DFT results

Formula & Space group & System & Method & Remark & Calculated energy band gap [eV] \\
\hline
LaLuCo2Si2 & Imma & - & HSE06 & doubtful & 0.30 \\
Ru2Al2Ge & P-3m1 & on the lattice of Co2Al2Ge & HSE06 & - & 0.00 \\
Ag$_2$Al$_2$TeSe$_3$ & C2, #5 & - & HSE06 & - & 2.17 \\
spinel MnV$_2$O$_4$ & - & - & PBEsol & not the ground state & 0.00 \\